{"formula": "InAlTe2", "sg": "I4/mcm", "xc": "r²SCAN+rVV10", "density [g cm⁻³]": 5.44, "decomposition energy (negative if stable) [meV per atom]": -10, "cohesion energy [eV per atom]": 3.30}
{"formula": "Bi2GeO5", "sg": "Cmc21", "xc": "DFT-r2SCAN", "density [g cm⁻³]": 8.09, "decomposition energy (negative if stable) [meV per atom]": 9, "cohesion energy [eV per atom]": 4.36}
{"formula": "aluminum monophosphide (AlP)", "sg": "P42/mnm", "xc": "DFT-r2SCAN", "density [g cm⁻³]": 2.24, "decomposition energy (negative if stable) [meV per atom]": 72, "cohesion energy [eV per atom]": 4.16, "experimental value": "AlP (cubic, F-43m): density 2.4 g/cm³ (300 K); AlP (sphalerite, F-43m): cohesive energy 186.85 kcal/mol, or 4.0513 eV per atom (heat of atomization from formation and evaporation heats)"}
{"formula": "Mg3H4O", "sg": "R-3m", "xc": "r²SCAN+rVV10", "density [g cm⁻³]": 1.86, "decomposition energy (negative if stable) [meV per atom]": 59, "cohesion energy [eV per atom]": 3.11}
{"formula": "Li2HgSiTe4", "sg": "I-42m", "xc": "r²SCAN+rVV10", "density [g cm⁻³]": 5.22, "decomposition energy (negative if stable) [meV per atom]": 12, "cohesion energy [eV per atom]": 2.87}
{"formula": "trizinc diphosphide (Zn3P2)", "sg": "I-42d", "xc": "DFT-r2SCAN", "density [g cm⁻³]": 4.74, "cohesion energy [eV per atom]": 2.45, "experimental value": "Zn3P2 (tetragonal, P42/nmc): density 4.55 g/cm³ (286 K)"}
{"formula": "Sn5S", "sg": "Pmma", "xc": "r²SCAN+rVV10", "density [g cm⁻³]": 5.10, "cohesion energy [eV per atom]": 3.45, "DOS at the Fermi level [per eV per atom]": 0.033}
{"formula": "Pb2HfTiO6", "sg": "R3", "xc": "DFT-r2SCAN", "density [g cm⁻³]": 7.26, "decomposition energy (negative if stable) [meV per atom]": 47, "cohesion energy [eV per atom]": 5.99}
{"formula": "BaAl2Si2", "sg": "Pnma", "xc": "r²SCAN+rVV10", "density [g cm⁻³]": 3.54, "decomposition energy (negative if stable) [meV per atom]": -90, "cohesion energy [eV per atom]": 4.25, "DOS at the Fermi level [per eV per atom]": 0.08}
{"formula": "MoGeAs", "sg": "C2/m", "xc": "DFT-HSE06", "density [g cm⁻³]": 8.15, "decomposition energy (negative if stable) [meV per atom]": 29}
{"formula": "aluminium molybdate (Al2Mo3O12)", "sg": "Ia-3d", "xc": "DFT-r2SCAN", "density [g cm⁻³]": 3.72, "decomposition energy (negative if stable) [meV per atom]": 80, "cohesion energy [eV per atom]": 5.80}
{"formula": "K2V4O10(SeO3)", "sg": "P1", "xc": "DFT-r2SCAN", "density [g cm⁻³]": 2.84, "decomposition energy (negative if stable) [meV per atom]": 33, "cohesion energy [eV per atom]": 5.23}
{"formula": "Ti2Ta2O9", "sg": "I41/amd", "xc": "DFT-r2SCAN", "density [g cm⁻³]": 6.05, "decomposition energy (negative if stable) [meV per atom]": 12, "cohesion energy [eV per atom]": 7.10}
{"formula": "ZrIr", "sg": "Cmcm", "xc": "DFT-r2SCAN", "density [g cm⁻³]": 12.86, "decomposition energy (negative if stable) [meV per atom]": -124, "cohesion energy [eV per atom]": 7.38, "DOS at the Fermi level [per eV per atom]": 0.33}
{"formula": "Sc3ZnAl7Ge", "sg": "P-1", "xc": "DFT-r2SCAN", "density [g cm⁻³]": 3.79, "decomposition energy (negative if stable) [meV per atom]": 27, "cohesion energy [eV per atom]": 4.00, "DOS at the Fermi level [per eV per atom]": 0.34}
{"formula": "MgAlSiP3", "sg": "C2221", "xc": "DFT-r2SCAN", "density [g cm⁻³]": 2.30, "decomposition energy (negative if stable) [meV per atom]": 19, "cohesion energy [eV per atom]": 3.93}